bare (0001)-oriented cobalt surface, surface Co atom (bonded to 9 Co, and to Ga of the adsorbate; level with the adsorbate-free surface's top heavy atom; one of 3 alike) beside the adsorbed product of the step GaMe3 → GaMe2* + Me*, surface coverage 1.19 nm⁻² | r2SCAN+rVV10 (remark: the product may have lower forms) | Co-Co bond length (min) 2.41 angstrom | longest Co-Co bond distance 2.50 angstrom | bond length between surface Co and adsorbate Ga 2.48 angstrom